We ran HSE06 (CP2K, on relaxed structures, force limit: 0.02) on the Si diffusion hop via O-Ir-O, with Ir on the Si⁴⁺ site, in SiO$_{2}$/Si(110) interface model D (around site 29, ∠Si-O-Si = 158° and 144°) and found that its reaction energy of the hop is 1.45 eV.
When Pb hopping along Si³⁺-Ge(for Si³⁺)-O at a Si(001)/SiO2 interface, model B (entry 1: Si-Si 2.26 Å, Si-O-Si 123°) at +2.5% strain is calculated with PET-MAD (a learned potential), the reaction energy of the hop is -0.200 eV.
We ran r2SCAN (VASP, on a learned potential's structure, cutoff ev: 600, mesh: 3, spin orbit: False) on Ge hopping along Si⁰-Ge(for Si³⁺)-CH2(for O) at a Si(110)/SiO2 interface, model G (entry 7: Si-Si 2.42 Å, Si-O-Si 128°) at +4.0% strain and found that its reaction energy of the hop is 0.04 eV.
We ran HSE06 (VASP, on relaxed structures, fock grid: Normal, hybrid on mesh: True, spin orbit: False) on B hopping along Se(for O)-Si⁴⁺-O at a Si(001)/SiO2 interface, model B (around 27: Si-O-Si 153° and 144°) and found that its reaction energy of the hop is 1.36 eV.
We ran HSE06 (CP2K, on relaxed structures) on P migration along the Si⁰-Si¹⁺-O path at a thick Si(001)/SiO$_{2}$ interface (model G, entry 26, Si-Si bond length 2.33 Å, Si-O-Si bond angle 137°) and found that its reaction energy of the hop is -0.890 eV.
When silicon diffusion via Si⁰-Si²⁺-O at the model A SiO$_{2}$/Si(001) interface (entry 47, Si-Si bond length 2.36 Å, Si-O-Si bond angle 147°) is calculated with HSE06 (CP2K, on a learned potential's structure), the reaction energy of the hop is -1.55 eV.
We ran HSE06 (CP2K, on relaxed structures, arrangements: 3) on O migration along Si³⁺–AlH–Ge (AlH substituting for O and Ge for Si³⁺) in model D of the Si(110)/SiO$_{2}$ interface (crossing 13, Si–O–Si angle 137°) and found that its reaction energy of the hop is 1.71 eV.
When As hopping along Ge(for Si²⁺)-NH(for O)-Si⁴⁺ at a Si(001)/SiO2 interface, model A (across 22: Si-O-Si 148°) is calculated with HSE06, the reaction energy of the hop is 1.16 eV.
We ran r2SCAN (CP2K, on a learned potential's structure) on the Na hop via Si2+–O–Si4+ (Si(001)/SiO$_{2}$ interface, model A, crossing 15, θ(Si–O–Si) = 142°, q = +1) and found that its reaction energy of the hop is 1.01 eV.
When the O-Si(IV)-O hopping route for carbon at the Si(110)/SiO$_{2}$ boundary strained to +4.0% (structure A, around site #8, 129° and 153° Si-O-Si angles) is calculated with HSE06 (CP2K, on relaxed structures, auxiliary basis: admm-tz2p, force limit: 0.02, mesh: 1), the reaction energy of the hop is -0.540 eV.
When As migration along the Si⁰–Si²⁺–O path at the Si(001)/SiO$_{2}$ interface under -1.2% strain (model A, entry 32, Si–Si distance 2.36 Å, Si–O–Si angle 142°) is calculated with r2SCAN (VASP, relaxed, arrangements: 3, force limit: 0.02, mesh: 4), the reaction energy of the hop is 0.320 eV.
When the Si(IV)–O–Al diffusion step of Se in Al-doped amorphous SiO$_{2}$ (dopant on the Si(IV) site, model A, linkage no. 1, 119° Si–O–Si angle) at a strain of -2.1% and an overall charge of -1 is calculated with r2SCAN (CP2K, relaxed, arrangements: 3), the reaction energy of the hop is -0.410 eV.